Computed values

1. β-NaFeO2-type InLiSe2: r²SCAN+rVV10 magnetic moment per atom 0.0 μB/atom
2. Ru2Sb (space group Fm-3m, No. 225), no spin: r²SCAN+rVV10 mass per unit volume 9.94 g/cc, energy of cohesion 4.93 eV/atom, DOS at the Fermi level 1.82 per eV per atom
3. spinel FeCo2S4: DFT (PBE) magnetic moment per atom 0.0 μB/atom
4. beta-VNaO3 (space group Pnma, No. 62): r2SCAN meta-GGA mass per unit volume 2.79 g/cc, energy of cohesion 5.33 eV/atom; vs expt.: density = 2.877 g/cm³ (β, metamunirite, synthetic, specific gravity)
5. Mg3Lu (space group Fm-3m, No. 225): r2SCAN meta-GGA mass per unit volume 4.35 g/cc, decomposition energy ΔEd (compound minus competing phases) 10 meV atom⁻¹, energy of cohesion 2.39 eV/atom, DOS at the Fermi level 0.47 per eV per atom
6. AlFeBaSe4 (space group P1, No. 1): r²SCAN+rVV10 largest local moment 3.49 μB, magnetisation μ0M 0.00 T
7. WCrRa2O6 (space group I4/mmm, No. 139): r²SCAN+U+rVV10 average volume per atom 13 Å3/atom
8. C3N4 (space group I-43d, No. 220), no spin: r2SCAN meta-GGA average volume per atom 6 Å3/atom
9. ZnGdCsTe3 (space group Cmcm, No. 63): r2SCAN meta-GGA mass per unit volume 5.46 g/cc, decomposition energy ΔEd (compound minus competing phases) -21 meV atom⁻¹, energy of cohesion 3.47 eV/atom; vs expt.: density = 5.679 g/cm³ (orthorhombic, 153 K, calculated from X-ray cell)
10. Gd2NaF7 (space group Immm, No. 71): DFT (PBE) largest local moment 6.81 μB, magnetisation μ0M 0.00 T, ferromagnetic stabilization energy relative to the lowest competing magnetic order -1 meV per magnetic atom
11. FeZnF4 (space group Cmmm, No. 65): r²SCAN+U mass per unit volume 4.60 g/cc, decomposition energy ΔEd (compound minus competing phases) 7 meV atom⁻¹
12. BaYCuTe3 (space group Cmcm): r²SCAN+rVV10 calculated band gap 0.8 eV